First-principles data

- Ta2PtS6 (space group P-3m1), (0001) surface: RPBE E_ads(C) from RPBE 4.87 eV